Calculated properties

## Sc6Sn2O (#164)
r²SCAN results
elongation of the Wulff polyhedron: 1.02
degree of flatness of the equilibrium particle shape: 1
surface area fraction of the dominant form on the equilibrium crystal shape: 31 %
surface energy weighted by Wulff facet area fractions: 1.13 J m-2
E_form (5 nm NP): -0.981 eV/atom
sphericity Ψ of the equilibrium particle shape: 0.94

## YMoO3 (#62)
r2SCAN+U+rVV10 results
elongation of the Wulff polyhedron: 1.01
degree of flatness of the equilibrium particle shape: 1.03
surface area fraction of the dominant form on the equilibrium crystal shape: 50 %
surface energy weighted by Wulff facet area fractions: 1.90 J m-2
E_form (5 nm NP): -2.800 eV/atom
sphericity Ψ of the equilibrium particle shape: 0.95

## CsMg4B3N6 (#71)
r²SCAN results
remark: with most of the surface rearranged
elongation of the Wulff polyhedron: 1.38
degree of flatness of the equilibrium particle shape: 1.57
surface area fraction of the dominant form on the equilibrium crystal shape: 89 %
surface energy weighted by Wulff facet area fractions: 0.48 J m-2
E_form (5 nm NP): -0.916 eV/atom
sphericity Ψ of the equilibrium particle shape: 0.81

## rock-salt TiC (Fm-3m)
r²SCAN results
elongation of the Wulff polyhedron: 1
degree of flatness of the equilibrium particle shape: 1
surface area fraction of the dominant form on the equilibrium crystal shape: 100 %
surface energy weighted by Wulff facet area fractions: 1.78 J m-2
E_form (5 nm NP): -0.812 eV/atom
experiment: mean surface energy = 1.19 J/m² (polycrystal)

## CsTlZnB2O5 (#1)
r²SCAN results
elongation of the Wulff polyhedron: 1.42
surface area fraction of the dominant form on the equilibrium crystal shape: 51 %

## CoNi7Si8 (#2)
r²SCAN results
elongation of the Wulff polyhedron: 1.14
degree of flatness of the equilibrium particle shape: 1.05
surface energy weighted by Wulff facet area fractions: 1.95 J m-2
E_form (5 nm NP): -0.290 eV/atom
sphericity Ψ of the equilibrium particle shape: 0.94

## Cs4Rb2C32Te9 (#25)
r2SCAN+rVV10 results
elongation of the Wulff polyhedron: 1.28
degree of flatness of the equilibrium particle shape: 7.52
surface area fraction of the dominant form on the equilibrium crystal shape: 80 %
surface energy weighted by Wulff facet area fractions: 0.36 J m-2
sphericity Ψ of the equilibrium particle shape: 0.48

## Bi4AuTe3 (#166)
r2SCAN+D4 results
elongation of the Wulff polyhedron: 1
degree of flatness of the equilibrium particle shape: 3.19
surface area fraction of the dominant form on the equilibrium crystal shape: 56 %
surface energy weighted by Wulff facet area fractions: 0.24 J m-2
E_form (5 nm NP): -0.072 eV/atom